* BaSnVF6 in #1, 119Sn Mössbauer spectrum: r2SCAN meta-GGA Sn Mössbauer shift δ (w.r.t. CaSnO3 or SnO2) 3.74 mm/s, quadrupole splitting (QS) at the Sn site 1.48 mm/s, tin electric field gradient (V_zz) -17.4 ×10²¹ V/m², η_Q(Sn) 0.41
* LaCuSnS3 in P21/m, 119Sn Mössbauer spectrum: r2SCAN meta-GGA Sn Mössbauer shift δ (w.r.t. CaSnO3 or SnO2) 3.77 mm/s, quadrupole splitting (QS) at the Sn site 1.50 mm/s, tin electric field gradient (V_zz) -18.1 ×10²¹ V/m², η_Q(Sn) 0.05
* Ca5Sn2Sb in I4/mcm, 119Sn Mössbauer spectrum: r2SCAN meta-GGA Sn Mössbauer shift δ (w.r.t. CaSnO3 or SnO2) 1.85 mm/s, quadrupole splitting (QS) at the Sn site -1.78 mm/s, tin electric field gradient (V_zz) 21.2 ×10²¹ V/m², η_Q(Sn) 0.28
* Ca2Pt2Ga3Sn in #8, 119Sn Mössbauer spectrum: r2SCAN meta-GGA Sn Mössbauer shift δ (w.r.t. CaSnO3 or SnO2) 1.83 mm/s, quadrupole splitting (QS) at the Sn site -0.79 mm/s, tin electric field gradient (V_zz) 9.57 ×10²¹ V/m², η_Q(Sn) 0.02
* Ti3Sn in #59, 119Sn Mössbauer spectrum: r2SCAN meta-GGA Sn Mössbauer shift δ (w.r.t. CaSnO3 or SnO2) 1.50 mm/s, quadrupole splitting (QS) at the Sn site -0.29 mm/s, tin electric field gradient (V_zz) 3.15 ×10²¹ V/m², η_Q(Sn) 0.88
* Mg3Sn2 in #167, 119Sn Mössbauer spectrum: r2SCAN meta-GGA Sn Mössbauer shift δ (w.r.t. CaSnO3 or SnO2) 1.92 mm/s, quadrupole splitting (QS) at the Sn site -1.64 mm/s, tin electric field gradient (V_zz) 19.8 ×10²¹ V/m², η_Q(Sn) 0.00
* La6CoSn2 in #225, 119Sn Mössbauer spectrum: r2SCAN meta-GGA Sn Mössbauer shift δ (w.r.t. CaSnO3 or SnO2) 1.78 mm/s, quadrupole splitting (QS) at the Sn site 0.00 mm/s
* BiMnSnO6 in #7, 119Sn Mössbauer spectrum: r2SCAN meta-GGA Sn Mössbauer shift δ (w.r.t. CaSnO3 or SnO2) 0.14 mm/s, quadrupole splitting (QS) at the Sn site -0.65 mm/s, tin electric field gradient (V_zz) 6.82 ×10²¹ V/m², η_Q(Sn) 0.95
* PtAgSn2 in #164, 119Sn Mössbauer spectrum: r2SCAN meta-GGA Sn Mössbauer shift δ (w.r.t. CaSnO3 or SnO2) 2.03 mm/s, quadrupole splitting (QS) at the Sn site -0.42 mm/s, tin electric field gradient (V_zz) 5.01 ×10²¹ V/m², η_Q(Sn) 0.00
* BaSnS3 in #15, 119Sn Mössbauer spectrum: r²SCAN+rVV10 Sn Mössbauer shift δ (w.r.t. CaSnO3 or SnO2) 1.13 mm/s, quadrupole splitting (QS) at the Sn site 0.99 mm/s, tin electric field gradient (V_zz) 10.3 ×10²¹ V/m², η_Q(Sn) 0.99
* PdAuSn2 in #164, 119Sn Mössbauer spectrum: r2SCAN meta-GGA Sn Mössbauer shift δ (w.r.t. CaSnO3 or SnO2) 2.06 mm/s, quadrupole splitting (QS) at the Sn site -0.24 mm/s, tin electric field gradient (V_zz) 2.84 ×10²¹ V/m², η_Q(Sn) 0.00
* Fe2TiSn in #123, 119Sn Mössbauer spectrum: r2SCAN meta-GGA Sn Mössbauer shift δ (w.r.t. CaSnO3 or SnO2) 1.55 mm/s, quadrupole splitting (QS) at the Sn site -0.81 mm/s, tin electric field gradient (V_zz) 9.80 ×10²¹ V/m², η_Q(Sn) 0.00
* Na2PaSnTe4 in #10, 119Sn Mössbauer spectrum: r²SCAN+rVV10 Sn Mössbauer shift δ (w.r.t. CaSnO3 or SnO2) 3.70 mm/s, quadrupole splitting (QS) at the Sn site -0.22 mm/s, tin electric field gradient (V_zz) 2.63 ×10²¹ V/m², η_Q(Sn) 0.04
* AuSnSb2 in Cmmm, 119Sn Mössbauer spectrum: r²SCAN+rVV10 Sn Mössbauer shift δ (w.r.t. CaSnO3 or SnO2) 2.65 mm/s, quadrupole splitting (QS) at the Sn site -0.24 mm/s, tin electric field gradient (V_zz) 2.85 ×10²¹ V/m², η_Q(Sn) 0.33
* MgIn8Sn2 in C2/m, 119Sn Mössbauer spectrum: r2SCAN meta-GGA Sn Mössbauer shift δ (w.r.t. CaSnO3 or SnO2) 2.50 mm/s, quadrupole splitting (QS) at the Sn site -0.49 mm/s, tin electric field gradient (V_zz) 5.82 ×10²¹ V/m², η_Q(Sn) 0.31
* BaPb2SnS4 in Imma, 119Sn Mössbauer spectrum: r²SCAN+rVV10 Sn Mössbauer shift δ (w.r.t. CaSnO3 or SnO2) 3.89 mm/s, quadrupole splitting (QS) at the Sn site 0.08 mm/s, tin electric field gradient (V_zz) -0.99 ×10²¹ V/m², η_Q(Sn) 0.04
* PbInSnBr5 in #15, 119Sn Mössbauer spectrum: r²SCAN+rVV10 Sn Mössbauer shift δ (w.r.t. CaSnO3 or SnO2) 3.87 mm/s, quadrupole splitting (QS) at the Sn site 0.67 mm/s, tin electric field gradient (V_zz) -7.97 ×10²¹ V/m², η_Q(Sn) 0.27
* LaY2Sn in Cmcm, 119Sn Mössbauer spectrum: r2SCAN meta-GGA Sn Mössbauer shift δ (w.r.t. CaSnO3 or SnO2) 1.79 mm/s, quadrupole splitting (QS) at the Sn site -0.23 mm/s, tin electric field gradient (V_zz) 2.62 ×10²¹ V/m², η_Q(Sn) 0.61
* MnSn2O6 in P42/mnm, 119Sn Mössbauer spectrum: r2SCAN meta-GGA Sn Mössbauer shift δ (w.r.t. CaSnO3 or SnO2) 0.09 mm/s, quadrupole splitting (QS) at the Sn site -0.46 mm/s, tin electric field gradient (V_zz) 4.97 ×10²¹ V/m², η_Q(Sn) 0.84
* Ag2HgSnSe3S in Cm, 119Sn Mössbauer spectrum: r²SCAN+rVV10 Sn Mössbauer shift δ (w.r.t. CaSnO3 or SnO2) 1.65 mm/s, quadrupole splitting (QS) at the Sn site -0.16 mm/s, tin electric field gradient (V_zz) 1.68 ×10²¹ V/m², η_Q(Sn) 0.88
* YPt2Sn in P21/m, 119Sn Mössbauer spectrum: r2SCAN meta-GGA Sn Mössbauer shift δ (w.r.t. CaSnO3 or SnO2) 1.71 mm/s, quadrupole splitting (QS) at the Sn site 0.48 mm/s, tin electric field gradient (V_zz) -5.26 ×10²¹ V/m², η_Q(Sn) 0.76
* Cs2CeSnS4 in #10, 119Sn Mössbauer spectrum: r²SCAN+rVV10 Sn Mössbauer shift δ (w.r.t. CaSnO3 or SnO2) 3.76 mm/s, quadrupole splitting (QS) at the Sn site -0.12 mm/s, tin electric field gradient (V_zz) 1.30 ×10²¹ V/m², η_Q(Sn) 0.70
* SnNTe in #14, 119Sn Mössbauer spectrum: r²SCAN+rVV10 Sn Mössbauer shift δ (w.r.t. CaSnO3 or SnO2) 3.44 mm/s, quadrupole splitting (QS) at the Sn site 0.47 mm/s, tin electric field gradient (V_zz) -5.64 ×10²¹ V/m², η_Q(Sn) 0.04
* K2BaSnTe4 in #121, 119Sn Mössbauer spectrum: r²SCAN+rVV10 Sn Mössbauer shift δ (w.r.t. CaSnO3 or SnO2) 1.79 mm/s, quadrupole splitting (QS) at the Sn site -0.03 mm/s, tin electric field gradient (V_zz) 0.41 ×10²¹ V/m², η_Q(Sn) 0.00